DFT results

## C40 TiSi2 (space group P6222), (0001) surface, 4.4 Å film
HSE03 results
calculated band-gap energy: 0.00 eV
measured: bulk TiSi2 (ε): band gap 0 eV (metallic, no gap)